DFT results

crystal	symmetry	system	functional	remark	result
hexagonal Ti4AuSbN2	P-6m2, No. 187	V_Sb^{×} center, 32-atom simulation cell	r2SCAN+SOC	-	D(E) averaged from about 0.4 eV below to about 0.4 eV above E_F 0.622 states/eV per atom
triclinic WTiMo2Se7S	P1, No. 1	pair in the close arrangement	rev-vdW-DF2	-	D(E) averaged from about 0.4 eV below to about 0.4 eV above E_F 0.375 states/eV per atom
tetragonal Sr2PtZn7	P-4m2, No. 115	V_Zn^{×} center (site 5 of 5), 30-atom simulation cell	WC	-	D(E) averaged from about 0.4 eV below to about 0.4 eV above E_F 0.447 states/eV per atom
tetragonal BaGa4Al3	P4/mmm, No. 123	Sn_Al center (8-fold site), substitution level 1/12	DFT-PBEsol	-	D(E) averaged from about 0.4 eV below to about 0.4 eV above E_F 0.294 states/eV per atom
Ca2Pd4AgSb3	P-4m2	-	vdW-DF3-opt1	-	D(E) averaged from about 0.4 eV below to about 0.4 eV above E_F 0.453 states/eV per atom
Ag2InSnTe4	I-42m	Bi substituting for Ag, 1 in 8	HSEsol	-	D(E) averaged from about 0.4 eV below to about 0.4 eV above E_F 0.234 states/eV per atom
Hf3PdNiAuAl3	P3	neutral Pd-on-Hf antisite, 27-atom cell	MS0	-	D(E) averaged from about 0.4 eV below to about 0.4 eV above E_F 0.547 states/eV per atom
rhombohedral SrY4Se5	R-3m, No. 166	Lu_Y center (site 2 of 2), 25% Lu doping	DFT (r2SCAN)	-	D(E) averaged from about 0.4 eV below to about 0.4 eV above E_F 0.397 states/eV per atom
hexagonal Mg15Si	P-6m2, No. 187	V_Mg^{×} center (site 3 of 5), 48-atom simulation cell	OFR2	doubtful	D(E) averaged from about 0.4 eV below to about 0.4 eV above E_F 0.393 states/eV per atom
cubic ScHfCuGa	F-43m, No. 216	Sc_Cu^{×} center, 32-atom simulation cell	DFT (r2SCAN)	-	D(E) averaged from about 0.4 eV below to about 0.4 eV above E_F 0.593 states/eV per atom; spin polarisation of the electronic states near the Fermi level 10.81 %; total spin magnetic moment of the cell 9.201 Bohr magnetons; largest on-site spin moment 0.932 Bohr magnetons
L10 VRh	-	Zr_V center, substitution level 1/16	DFT-PBEsol	-	D(E) averaged from about 0.4 eV below to about 0.4 eV above E_F 1.060 states/eV per atom
tetragonal MoPd6Zn	P4/mmm, No. 123	-	DFT (r2SCAN)	-	D(E) averaged from about 0.4 eV below to about 0.4 eV above E_F 0.570 states/eV per atom
cubic rhenium(VI) oxide	-	-	GAM	-	D(E) averaged from about 0.4 eV below to about 0.4 eV above E_F 0.250 states/eV per atom
B2 VRu	-	Ge_V center, 25% Ge doping	LDA (VWN)	-	D(E) averaged from about 0.4 eV below to about 0.4 eV above E_F 1.446 states/eV per atom; spin polarisation of the electronic states near the Fermi level 7.40 %; total spin magnetic moment of the cell 0.503 Bohr magnetons; largest on-site spin moment 0.155 Bohr magnetons
trigonal Ba3Sr3AgZn2	P31m, No. 157	-	DFT-PBEsol	-	D(E) averaged from about 0.4 eV below to about 0.4 eV above E_F 1.183 states/eV per atom
hexagonal Zr3AlN2	P6_3/mmc, No. 194	Nb_Zr center (6-fold site), substitution level 1/24	r2SCAN+SOC	-	D(E) averaged from about 0.4 eV below to about 0.4 eV above E_F 0.403 states/eV per atom
hexagonal NbAu2	P6/mmm, No. 191	Re_Au center, 16.7% Re doping	HSEsol	-	D(E) averaged from about 0.4 eV below to about 0.4 eV above E_F 0.542 states/eV per atom
cubic K2HfTaO6	Fm-3m, No. 225	Y_K center, substitution level 1/8	TM	-	D(E) averaged from about 0.4 eV below to about 0.4 eV above E_F 0.354 states/eV per atom
Ta3W	R-3m	-	HSE03	-	D(E) averaged from about 0.4 eV below to about 0.4 eV above E_F 0.903 states/eV per atom
cubic Ti6Ga2C	Fm-3m, No. 225	-	DFT (r2SCAN)	-	D(E) averaged from about 0.4 eV below to about 0.4 eV above E_F 0.917 states/eV per atom; spin polarisation of the electronic states near the Fermi level -13.10 %; largest on-site spin moment 0.366 Bohr magnetons
tetragonal Co2PtNi2Al5	P4mm, No. 99	Pt_Co^{×} center (site 2 of 2), 40-atom simulation cell	DFT-PBEsol	-	D(E) averaged from about 0.4 eV below to about 0.4 eV above E_F 0.456 states/eV per atom; spin polarisation of the electronic states near the Fermi level 2.35 %; largest on-site spin moment 0.245 Bohr magnetons
trigonal Ca6Mg6Pd11AuGa12	P31m, No. 157	-	hybrid DFT (HSE06)	-	D(E) averaged from about 0.4 eV below to about 0.4 eV above E_F 0.352 states/eV per atom
tetragonal IrRh6Zn	P4/mmm, No. 123	Zn_Rh^{×} center (next to 2 Ir, 8 Rh and 2 Zn), 32-atom simulation cell	DFT-PBEsol	-	D(E) averaged from about 0.4 eV below to about 0.4 eV above E_F 1.078 states/eV per atom
triclinic TaW3S5Se3	P1, No. 1	Se_S^{×} center (site 2 of 5), 24-atom simulation cell	HSE06+D3(BJ)	doubtful: the average over energy may be far from the value at the Fermi level itself, and can even change the other way	D(E) averaged from about 0.4 eV below to about 0.4 eV above E_F 0.127 states/eV per atom
1T'-tantalum(IV) telluride	-	Ti_Ta center (site 1 of 2), substitution level 1/9	r2SCAN+D3(BJ)	-	D(E) averaged from about 0.4 eV below to about 0.4 eV above E_F 0.418 states/eV per atom
orthorhombic Nb5Ge	Cmmm, No. 65	-	DFT (r2SCAN)	-	D(E) averaged from about 0.4 eV below to about 0.4 eV above E_F 0.803 states/eV per atom
rhombohedral Ru2Ni3Cu2	R3m, No. 160	Ag_Cu center (next to 6 Cu and 6 Ni), 12.5% Ag doping	DFT (r2SCAN)	-	D(E) averaged from about 0.4 eV below to about 0.4 eV above E_F 0.996 states/eV per atom; spin polarisation of the electronic states near the Fermi level -36.52 %; total spin magnetic moment of the cell 7.779 Bohr magnetons; largest on-site spin moment 0.737 Bohr magnetons
tetragonal La2Au3GaAl4	P-4m2, No. 115	V_Al^{×} center (site 3 of 3), 30-atom simulation cell	DFT-PBEsol	-	D(E) averaged from about 0.4 eV below to about 0.4 eV above E_F 0.534 states/eV per atom
cubic CrRu2Sn	Fm-3m, No. 225	-	hybrid DFT (HSE06)	not the ground state	D(E) averaged from about 0.4 eV below to about 0.4 eV above E_F 0.210 states/eV per atom; spin polarisation of the electronic states near the Fermi level 70.12 %; largest on-site spin moment 2.857 Bohr magnetons
trigonal HfPdIn	P31m, No. 157	-	rev-vdW-DF2	-	D(E) averaged from about 0.4 eV below to about 0.4 eV above E_F 0.469 states/eV per atom
Zr2Pt3PdSi4	P-4m2	neutral Si vacancy (site 2 of 3), 40-atom cell	r2SCAN+rVV10	-	D(E) averaged from about 0.4 eV below to about 0.4 eV above E_F 0.416 states/eV per atom
Fe4Pt3Ni7	P4/mmm	Mn substituting for Ni (site 1 of 4), 14.3% Mn	hybrid DFT (HSE06)	doubtful: it relaxed to a cell whose proportions differ from the given one's by over 8%	D(E) averaged from about 0.4 eV below to about 0.4 eV above E_F 0.349 states/eV per atom; spin polarisation of the electronic states near the Fermi level -33.66 %; total spin magnetic moment of the cell 24.03 Bohr magnetons; largest on-site spin moment 4.325 Bohr magnetons